At the HSE06 (partly with r2SCAN force constants) + T-matrix and Boltzmann transport level, Pt_{Si} in 4H-SiC (4H polytype, hexagonal (h) Si site, charge +2, no free-carrier scattering, 1e20 defects/cm³) (remark: the same calculation in r2SCAN missed its lab check on dopants that give free carriers; from a small supercell, whose images affect the defect strongly) shows an average phonon-defect scattering rate at 2 THz due to the mass difference only of 4.2 ns⁻¹, an average phonon-defect scattering rate at 3 THz due to the mass difference only of 54 ns⁻¹, an average phonon-defect scattering rate at 4 THz due to the mass difference only of 750 ns⁻¹, an average phonon-defect scattering rate at 6 THz due to the mass difference only of 140 ns⁻¹, an average phonon-defect scattering rate at 8 THz due to the mass difference only of 63 ns⁻¹ and an average phonon-defect scattering rate at 12 THz due to the mass difference only of 69 ns⁻¹.